DFT results

| crystal | space group | case | functional | remark | result |
|---|---|---|---|---|---|
| hexagonal GeO<sub>2</sub> | - | B interstitial (B<sub>i</sub>), μ<sub>i</sub> = μ<sub>i</sub>(pure element) for every species | r²SCAN with HSE06 band edges | a lower state may be missing; not converged with the cell's size; the guest may have taken a host atom's site; not checked against measurements | E<sub>form</sub> (E<sub>F</sub> at midgap) -1.20 eV; most stable charge state with the Fermi level at midgap 1 e |
| 4H-SiC | P63mc | Bi on C's site, on the 2b site with 4 Si neighbours at a mean 1.88 Å, with the pure elements as reservoirs | rev-vdW-DF2 with HSE06 band edges | not converged with the cell's size; not checked against measurements | E<sub>form</sub> (E<sub>F</sub> at midgap) 8.67 eV; most stable charge state with the Fermi level at midgap 1 e |
| romarchite (SnO) | - | Li substituting for Sn (LiSn), μ<sub>i</sub> = μ<sub>i</sub>(pure element) for every species | r²SCAN+rVV10 with HSE06 band edges | an unsure finite-size correction; not checked against measurements | E<sub>form</sub> (E<sub>F</sub> at midgap) -1.47 eV; most stable charge state with the Fermi level at midgap -1 e |
| rhombohedral LiNbO<sub>3</sub> | R3c | P substituting for Nb (PNb), μ<sub>i</sub> = μ<sub>i</sub>(pure element) for every species | r²SCAN with HSE06 band edges | not checked against measurements | E<sub>form</sub> (E<sub>F</sub> at midgap) 3.71 eV; most stable charge state with the Fermi level at midgap 0.00 e |
| Hf1 O4 Zr1 | Cmmm | Si interstitial (Si<sub>i</sub>), μ<sub>i</sub> = μ<sub>i</sub>(pure element) for every species | r²SCAN with HSE06 band edges | a lower state may be missing; an unsure finite-size correction; not checked against measurements | E<sub>form</sub> (E<sub>F</sub> at midgap) -1.59 eV; most stable charge state with the Fermi level at midgap 4 e |
| monoclinic As<sub>2</sub>Se<sub>3</sub> | P2<sub>1</sub>/c | Ge substituting for Se (GeSe), Wyckoff site 4e with 2 As neighbors at an average distance of 2.43 Å, chemical potentials set to those of the pure elements | HSE | not checked against measurements | E<sub>form</sub> (E<sub>F</sub> at midgap) 1.57 eV; most stable charge state with the Fermi level at midgap 0.00 e; formation energy in the +2 charge state with the Fermi level at the valence band maximum 0.55 eV; formation energy in the 0 charge state with the Fermi level at the valence band maximum 1.57 eV; formation energy in the -1 charge state with the Fermi level at the valence band maximum 2.85 eV; formation energy in the -2 charge state with the Fermi level at the valence band maximum 4.36 eV |
| Ga1 In1 O4 Zn1 | R3m | Au substituting for Zn (AuZn), μ<sub>i</sub> = μ<sub>i</sub>(pure element) for every species | HSE | not checked against measurements | E<sub>form</sub> (E<sub>F</sub> at midgap) 4.75 eV; most stable charge state with the Fermi level at midgap 1 e; formation energy in the +2 charge state with the Fermi level at the valence band maximum 2.85 eV; formation energy in the +1 charge state with the Fermi level at the valence band maximum 3.23 eV; formation energy in the 0 charge state with the Fermi level at the valence band maximum 5.22 eV; formation energy in the -1 charge state with the Fermi level at the valence band maximum 7.63 eV |
| B4 C1 | Cm | Sn substituting for C (SnC), Wyckoff 2a site with 6 B neighbours, mean distance 1.74 Å, chemical potentials set to the elemental phases | HSE | not checked against measurements | E<sub>form</sub> (E<sub>F</sub> at midgap) 6.06 eV; most stable charge state with the Fermi level at midgap 0.00 e; formation energy in the +1 charge state with the Fermi level at the valence band maximum 5.94 eV; formation energy in the 0 charge state with the Fermi level at the valence band maximum 6.06 eV; formation energy in the -2 charge state with the Fermi level at the valence band maximum 13.14 eV |
| diamond (C) | - | substitutional Cd atom (CdC), μ<sub>i</sub> = μ<sub>i</sub>(pure element) for every species | r²SCAN with HSE06 band edges | not converged with the cell's size; not checked against measurements | E<sub>form</sub> (E<sub>F</sub> at midgap) 15.72 eV; most stable charge state with the Fermi level at midgap 0.00 e |
| alpha-GeTe | R3m | Hf on Ge's site, with the pure elements as reservoirs | r²SCAN+rVV10 with HSE06 band edges | not checked against measurements | E<sub>form</sub> (E<sub>F</sub> at midgap) -1.00 eV; most stable charge state with the Fermi level at midgap 2 e |
| wurtzite AlN | P63mc | C on Al's site, with the pure elements as reservoirs | rev-vdW-DF2 with HSE06 band edges | not checked against measurements | E<sub>form</sub> (E<sub>F</sub> at midgap) 6.34 eV; most stable charge state with the Fermi level at midgap 1 e |
| monoclinic Ga<sub>2</sub>O<sub>3</sub> | - | As substituting for Ga (AsGa), 4i lattice site bonded to 6 O, mean bond length 2.00 Å, formation energies referenced to the elements in their standard phases | rev-vdW-DF2 with HSE06 band edges | not checked against measurements | E<sub>form</sub> (E<sub>F</sub> at midgap) 2.03 eV; most stable charge state with the Fermi level at midgap 2 e |
| zinc-blende BN | - | Ni substituting for B (NiB), μ<sub>i</sub> = μ<sub>i</sub>(pure element) for every species | HSE | a hybrid suits this metal reservoir poorly; not checked against measurements | E<sub>form</sub> (E<sub>F</sub> at midgap) 6.49 eV; most stable charge state with the Fermi level at midgap -1 e; formation energy in the +1 charge state with the Fermi level at the valence band maximum 6.48 eV; formation energy in the 0 charge state with the Fermi level at the valence band maximum 6.64 eV; formation energy in the -1 charge state with the Fermi level at the valence band maximum 9.38 eV; formation energy in the -2 charge state with the Fermi level at the valence band maximum 14.50 eV |
| t-ZrO<sub>2</sub> | - | Rh substituting for Zr (RhZr), μ<sub>i</sub> = μ<sub>i</sub>(pure element) for every species | r²SCAN with HSE06 band edges | not checked against measurements | E<sub>form</sub> (E<sub>F</sub> at midgap) 10.01 eV; most stable charge state with the Fermi level at midgap -1 e |
| wurtzite CdSe | P63mc | interstitial F, with the pure elements as reservoirs | r²SCAN+rVV10 with HSE06 band edges | a lower state may be missing; not checked against measurements | E<sub>form</sub> (E<sub>F</sub> at midgap) -2.21 eV; most stable charge state with the Fermi level at midgap -1 e |
| cubic BAs | - | Zn interstitial (Zn<sub>i</sub>), μ<sub>i</sub> = μ<sub>i</sub>(pure element) for every species | r²SCAN with HSE06 band edges | a lower state may be missing; not checked against measurements | E<sub>form</sub> (E<sub>F</sub> at midgap) 5.64 eV; most stable charge state with the Fermi level at midgap 2 e |
| zinc-blende GaP | - | Cu interstitial (Cu<sub>i</sub>), μ<sub>i</sub> = μ<sub>i</sub>(pure element) for every species | r²SCAN with HSE06 band edges | a lower state may be missing; not checked against measurements | E<sub>form</sub> (E<sub>F</sub> at midgap) 1.79 eV; most stable charge state with the Fermi level at midgap 1 e |
| diamond-cubic Ge | Fd-3m | Ru interstitial (Ru<sub>i</sub>), μ<sub>i</sub> = μ<sub>i</sub>(pure element) for every species | r²SCAN with HSE06 band edges | an unsure finite-size correction; a lower state may be missing; not checked against measurements | E<sub>form</sub> (E<sub>F</sub> at midgap) 3.30 eV; most stable charge state with the Fermi level at midgap -1 e |
| zinc-blende AlP | F-43m | Zr substituting for Al (ZrAl), μ<sub>i</sub> = μ<sub>i</sub>(pure element) for every species | r²SCAN with HSE06 band edges | not checked against measurements | E<sub>form</sub> (E<sub>F</sub> at midgap) 0.46 eV; most stable charge state with the Fermi level at midgap 1 e |
| N2 O1 Si2 | Cmc2<sub>1</sub> | H interstitial (H<sub>i</sub>), μ<sub>i</sub> = μ<sub>i</sub>(pure element) for every species | r²SCAN with HSE06 band edges | a lower state may be missing; not checked against measurements | E<sub>form</sub> (E<sub>F</sub> at midgap) 1.43 eV; most stable charge state with the Fermi level at midgap 1 e |
| zinc-blende GeSi | - | Al interstitial (Al<sub>i</sub>), μ<sub>i</sub> = μ<sub>i</sub>(pure element) for every species | HSE | a lower state may be missing; not checked against measurements | E<sub>form</sub> (E<sub>F</sub> at midgap) 2.99 eV; most stable charge state with the Fermi level at midgap 1 e; formation energy in the +1 charge state with the Fermi level at the valence band maximum 2.44 eV |
| alpha-AlF3 | R-3c | Sn on Al's site, with the pure elements as reservoirs | r²SCAN with HSE06 band edges | not checked against measurements | E<sub>form</sub> (E<sub>F</sub> at midgap) 6.08 eV; most stable charge state with the Fermi level at midgap 1 e |
| Al3 N4 Y1 | Cm | B interstitial (B<sub>i</sub>), ordered alloy, chemical potentials referenced to the elemental phases | rev-vdW-DF2 with HSE06 band edges | a lower state may be missing; the guest may have taken a host atom's site; an unsure finite-size correction; not checked against measurements | E<sub>form</sub> (E<sub>F</sub> at midgap) 0.44 eV; most stable charge state with the Fermi level at midgap 3 e |
| beta-Si<sub>3</sub>N<sub>4</sub> | - | In substituting for Si (InSi), μ<sub>i</sub> = μ<sub>i</sub>(pure element) for every species | rev-vdW-DF2 with HSE06 band edges | not converged with the cell's size; not checked against measurements | E<sub>form</sub> (E<sub>F</sub> at midgap) 4.18 eV; most stable charge state with the Fermi level at midgap -1 e |
| rhombohedral BaTiO<sub>3</sub> | - | Cl substituting for O (ClO), μ<sub>i</sub> = μ<sub>i</sub>(pure element) for every species | rev-vdW-DF2 with HSE06 band edges | not checked against measurements | E<sub>form</sub> (E<sub>F</sub> at midgap) 2.03 eV; most stable charge state with the Fermi level at midgap 1 e |
| hexagonal GaN | - | W interstitial (W<sub>i</sub>), μ<sub>i</sub> = μ<sub>i</sub>(pure element) for every species | HSE | a lower state may be missing; a hybrid suits this metal reservoir poorly; not checked against measurements | E<sub>form</sub> (E<sub>F</sub> at midgap) 8.48 eV; most stable charge state with the Fermi level at midgap 2 e; formation energy in the +4 charge state with the Fermi level at the valence band maximum 2.53 eV; formation energy in the +3 charge state with the Fermi level at the valence band maximum 3.77 eV; formation energy in the +2 charge state with the Fermi level at the valence band maximum 5.26 eV; formation energy in the 0 charge state with the Fermi level at the valence band maximum 10.79 eV |
| cubic Dy2O3 | - | B-for-Dy substitution, site 8a, first shell 6 × O at 2.28 Å on average, μ_i = μ_i(elemental) | r²SCAN with HSE06 band edges | the guest's 4f shell is frozen; not checked against measurements | E<sub>form</sub> (E<sub>F</sub> at midgap) 5.34 eV; most stable charge state with the Fermi level at midgap 0.00 e |
| 2H-WS<sub>2</sub> | - | As substituting for W (AsW), μ<sub>i</sub> = μ<sub>i</sub>(pure element) for every species | r²SCAN+rVV10 with HSE06 band edges | not checked against measurements | E<sub>form</sub> (E<sub>F</sub> at midgap) 5.22 eV; most stable charge state with the Fermi level at midgap -1 e |
| zinc-blende GaAs | F-43m | P on Ga's site, with the pure elements as reservoirs | HSE | not checked against measurements | E<sub>form</sub> (E<sub>F</sub> at midgap) 2.72 eV; most stable charge state with the Fermi level at midgap 1 e; formation energy in the +2 charge state with the Fermi level at the valence band maximum 1.38 eV; formation energy in the +1 charge state with the Fermi level at the valence band maximum 2.04 eV; formation energy in the 0 charge state with the Fermi level at the valence band maximum 3.00 eV |
| cubic InAs | F-43m | Cl substituting for As (ClAs), μ<sub>i</sub> = μ<sub>i</sub>(pure element) for every species | HSE | not checked against measurements | E<sub>form</sub> (E<sub>F</sub> at midgap) -0.68 eV; most stable charge state with the Fermi level at midgap 2 e; formation energy in the +2 charge state with the Fermi level at the valence band maximum -1.10 eV |
| Ta3N5 | Cmcm | Si on Ta's site, on the 8f site with 6 N neighbours at a mean 2.09 Å, with the pure elements as reservoirs | rev-vdW-DF2 with HSE06 band edges | not checked against measurements | E<sub>form</sub> (E<sub>F</sub> at midgap) 2.54 eV; most stable charge state with the Fermi level at midgap -1 e |
| zinc-blende ZnSe | F-43m | Mo interstitial (Mo<sub>i</sub>), μ<sub>i</sub> = μ<sub>i</sub>(pure element) for every species | rev-vdW-DF2 with HSE06 band edges | a lower state may be missing; not checked against measurements | E<sub>form</sub> (E<sub>F</sub> at midgap) 4.09 eV; most stable charge state with the Fermi level at midgap 2 e |